Compound, Space group, experiment, Functional, Result
Sc3CsF10, Pmma, -, r2SCAN, a-axis electron effective mass 1.3 mₑ; electron effective mass along the c axis 2.9 mₑ; m_e* along b 4.2 mₑ
niobium(V) oxide, P212121, Nb2O5 (phase not stated): electron mass = 3 m_e (density-of-states), r2SCAN, a-axis electron effective mass 3.5 mₑ; m_e* along b 5.9 mₑ; electron effective mass along the c axis 6.3 mₑ
PbO, Pnma, -, r²SCAN+rVV10, electron effective mass along the c axis 0.22 mₑ; m_e* along b 0.35 mₑ; a-axis electron effective mass 0.48 mₑ
KCrP2SeS6, C2, -, r²SCAN+rVV10, m_e* along b 1.7 mₑ; electron effective mass m_e* at 20° to [101] 24 mₑ; electron effective mass m_e* at 2° to [10−1] 36 mₑ
TiAgCsF6, P312, -, r2SCAN, electron effective mass in the ab plane 18 mₑ
thallium(I) nitrite, P3121, -, r2SCAN, electron effective mass in the ab plane 0.94 mₑ; electron effective mass along the c axis 2.1 mₑ
C30H22, P-1, -, r²SCAN+rVV10, electron effective mass m_e* at 6° to [10−1] 1.0 mₑ; electron effective mass at 15° from the normal to the ac plane 6.1 mₑ; m_e* at 30° from the (100) plane normal 28 mₑ
C5H5N3O, P21/c, -, r²SCAN+rVV10, m_e* along b 1.0 mₑ; effective mass of electrons at an angle of 3° to the crystallographic a axis 1.5 mₑ; m_e* (3° from c*) 2.3 mₑ
C10H11MnO3, P21/m, -, r²SCAN+rVV10, m_e* along b 6.4 mₑ; electron effective mass m_e* at 10° to [101] 9.5 mₑ; electron effective mass m_e* at 15° to [10−1] 12 mₑ
(C4H6O2N2)(C4H4O4), P-1, -, r²SCAN+rVV10, effective mass of electrons at an angle of 21° to the crystallographic a axis 1.1 mₑ; electron effective mass at 10° from the normal to the ac plane 3.4 mₑ; electron mass 18° off the c-axis 4.8 mₑ
IrCdSr2O6, P21/c, -, r2SCAN, m_e* (8° from c*) 3.5 mₑ; effective mass of electrons at an angle of 8° to the crystallographic a axis 5.6 mₑ; m_e* along b 6.0 mₑ
NbTl2O3F, I4mm, -, r²SCAN+rVV10, electron effective mass in the ab plane 0.33 mₑ